Computed values

a Si dangling bond (backed by one Ge, one O and one Si) near the interface of SiO2 on Si0.5Ge0.5(001) strained to Si, 0.7 Å into the Si0.5Ge0.5 from interface 2, total charge 0, reaction: Si-H → H in one of that atom's back bonds by RPBE + transition-state theory with a kT/h prefactor (remark: one path at one site in one model; the same calculation in HSE06 missed its lab check) -> base-10 logarithm of the zero-point-corrected forward rate in s⁻¹ at 125 °C -8.0, base-10 logarithm of the zero-point-corrected forward rate in s⁻¹ at 400 °C 0.8
(01-12) surface of α-AlF3 at its pentacoordinate site, ligand transfer F* + HBr → Br* + HF, which hands Br to a top Al atom (originally bonded to 5 F), surface unit cell of 1.92 nm² by rev-vdW-DF2//r2SCAN+rVV10 (remark: not checked against measurements; the ligand ends on another atom) -> ΔE (most strongly bound state found → separated products) 1.44 eV
non-crystalline In–Ga–Zn oxide with [In]:[Ga]:[Zn] = 2:3:1, Ga atom (bonded to 5 O at 1.89 to 2.06 Å), melt-quench model no. 8, without defects by r2SCAN with semicore states (remark: such values missed their lab check; a learned potential made the glass; the sign means little, as η is near 1) -> C_Q(⁷¹Ga) -7.8 MHz
amorphous In2O3, In atom (bonded to 5 O; 2.57 Å from the defect) at interstitial H (charge +1; as a hydroxyl; nearest metals In at 2.6 Å, In at 2.6 Å, In at 2.6 Å, In at 2.7 Å and In at 2.8 Å) by LAK on r2SCAN geometries (remark: such values missed their lab check, which had only other elements; a learned potential made the glass) -> ¹¹⁵In quadrupolar coupling constant C_Q -133 MHz
ZnSe (F-43m) at 6.25% I occupancy of the Se site (1.4×10²¹ I atoms per cm³), regularly spaced neutral dopants, constrained to the pristine r2SCAN cell, no SO coupling by HSE06 on r2SCAN geometries (remark: not checked against measurements) -> εF − εc for rigid undoped-host bands at matched electron concentration 1.405 eV, rigid-band DOS at EF of the host at the same n-type carrier concentration 5.7e+21 per eV per cm³
C [Fd-3m], substitutional Nb (Nb_C), charge -1, spin 1, about Td symmetry, nucleus: Nb with 12 C at 1.90 to 2.59 Å, part of the defect and with the most spin by PBEsol on HSE06 geometries (remark: transition-metal guests' couplings missed their lab check; much of the isotropic part may be the PAW potential's error; the PAW potential put a test molecule's isotropic part far off; the orbital term is left out, and may be large) -> ⁹³Nb isotropic hyperfine coupling constant -38.2 MHz
MoCl5 on the clean Ta-terminated (0001) surface of θ-TaN, coverage 1.12 per nm², reacted: split into MoCl2 (on Ta) and 3 × Cl (on Ta), 3 Mo-Cl bonds opened by vdW-DF2 (remark: the same calculation in r2SCAN+rVV10 missed its lab check; the surface is metastable, as it has a lower form) -> reactive adsorption energy relative to the gas-phase molecule (negative = exothermic) -8.07 eV
Ga dangling bond with three N back-bonds where Ge replaces the Ga, near the SiO2/Al0.25Ga0.75N interface on the polar faces, depth 0.5 Å in Al0.25Ga0.75N from interface 1 between metal-polar (0001) Al0.25Ga0.75N and SiO2 by TASK (remark: one site in one model; a metastable level in HSE06; includes a wider rearrangement of the stack; the carrier is trapped on other atoms nearby; the same calculation in HSE06 missed its lab check) -> trap energy ET − EV for the 0/-1 transition, with respect to the Al0.25Ga0.75N valence band 3.46 eV
a free-standing (001) film of 8 cation layers cut from α-PbO2-type (Pbcn) GeO2, indexed on a 4.3 × 5.3 × 4.8 Å cell, bare by one-shot HSE06 on r2SCAN+rVV10 orbitals and geometries (remark: not checked against measurements) -> surface energy γ (mean of both faces) 1.21 J/m2, energy above the bulk P42/mnm rutile phase 331.6 meV per cation
the gas-phase abstraction Ga(C2H5)3 + O → Ga(C2H4)(C2H5)2 + OH by PBE0-D3(BJ)//ωB97X-D3(BJ) -> ΔH of reaction at 298 K -63.5 kJ/mol
gas-phase protonolysis TS for SiHCl3 + CH3C(O)OH → SiCl3OC(CH3)(O) + H2, reaction path with 2S+1 = 1 by ωB97X-D3(BJ) -> absolute value of the imaginary frequency 824 cm^-1, Si–H distance for the extra bond between the two reactants 2.25 Å, Mayer bond order of the additional Si–H bond between the two reactants 0.13, total Hirshfeld charge of the reactant 1 fragment -0.21 e
AlAs [F-43m], recoiling Al atom, bonded to 4 As, 144-atom cell at 0 K, kicked along [0.27 -0.77 1], 48° from pointing at a bonded neighbour, on a line that passes 1.0 Å from the Al atom 3.9 Å ahead by r2SCAN molecular dynamics (remark: not checked against measurements) -> threshold displacement energy for any permanent damage 10.4 eV, minimum recoil energy to create a vacancy–interstitial pair of either the recoiling atom or another atom 10.4 eV
non-crystalline In–Ga–Zn oxide with [In]:[Ga]:[Zn] = 1:4:1, O atom (bonded to 3 Ga; 1.67 Å from the defect) at interstitial H (charge -1; as a hydroxyl; nearest metals Ga at 2.3 Å, Ga at 2.4 Å, Ga at 2.6 Å, Ga at 2.7 Å and Ga at 2.8 Å) by HSE06 on r2SCAN geometries (remark: such values missed their lab check; a learned potential made the glass; metals trap two of the electrons, and in HSE06 such forms are almost never as stable as charge +1; includes a lasting rearrangement of the glass) -> ¹⁷O C_Q 4.26 MHz
Ir(EtCp)(CO)2 + CH3 → Ir(cyclo[C(CHCH3)CHCHCHCH])(CO)2 + CH4 (gas-phase abstraction) by PW6B95-D3(BJ)//ωB97X-D3(BJ) (remark: the same calculation in ωB97M-V missed its lab check on activation energies) -> Δ‡H at 298 K (doublet PES, referenced to separated reactants) 25.1 kJ/mol
an extra Ge atom in amorphous Zr2Al2O7, charge 0, mean over cells' lowest sites by DFT (r2SCAN) (remark: this method missed its lab check; a learned potential made the glass) -> distance between Ge and the closest atom 1.92 Å
α-Al2O3 [R-3c], interstitial Ru, charge +3, spin 1/2, about C1 symmetry, nucleus: O with 3 Al at 1.86 to 2.08 Å and 1 Ru at 1.93 Å, 1.93 Å from the atom with the most spin by hybrid DFT (HSE06) -> ¹⁷O principal hyperfine coupling constant (smallest in magnitude) 4.78 MHz, intermediate-magnitude principal value of the ¹⁷O hyperfine tensor 7.17 MHz, largest-magnitude principal value of the ¹⁷O hyperfine tensor -16.5 MHz, core-polarization contribution to the ¹⁷O isotropic hyperfine coupling constant 4.12 MHz